First-principles data

With HSE06 on r²SCAN geometries, we obtain for an In atom (bonded to 5 O and 1 H; to 5 O without the defect; 1.97 Å from the defect) at interstitial H (charge -1; as H on metal; nearest metals In at 1.9 Å, In at 2.0 Å, Zn at 2.5 Å, In at 3.0 Å and In at 3.6 Å) in amorphous 10:1:1 indium-gallium-zinc oxide (remark: such values missed their lab check, which had only other elements; a learned potential made the glass; usually not the lowest form at this charge) a ¹¹⁵In NMR quadrupolar coupling parameter C_Q of 203 MHz. With LAK on r²SCAN geometries, we obtain for an In atom (bonded to 5 O at 2.04 to 2.33 Å) in a-In-Zn-O (cation ratio In:Zn = 2:1) (no defects, quench #3) (remark: such values missed their lab check, which had only other elements; a learned potential made the glass) a ¹¹⁵In NMR quadrupolar coupling parameter C_Q of -237 MHz. Calculations on an In atom (bonded to 5 O; 3.10 Å from the defect) at interstitial H (charge +1; as a hydroxyl; nearest metals In at 2.6 Å, In at 2.7 Å, In at 2.7 Å, In at 2.8 Å and In at 2.8 Å) in a-In-Zn-O (cation ratio In:Zn = 5:1) with HSE06 on r²SCAN geometries (remark: such values missed their lab check, which had only other elements; a learned potential made the glass) yield a ¹¹⁵In NMR quadrupolar coupling parameter C_Q of 227 MHz. Calculations on an In atom (bonded to 6 O; to 5 O without the defect; 2.85 Å from the defect) at an O vacancy (charge +2; the missing O was bonded to 3 In and 1 Ga; nearest metals In at 2.3 Å, In at 2.3 Å, Ga at 2.5 Å, In at 2.9 Å and Ga at 3.6 Å) in a-In-Ga-O (cation ratio In:Ga = 1:2) with LAK on r²SCAN geometries (remark: such values missed their lab check, which had only other elements; a learned potential made the glass; includes a lasting rearrangement of the glass) yield a ¹¹⁵In NMR quadrupolar coupling parameter C_Q of 223 MHz.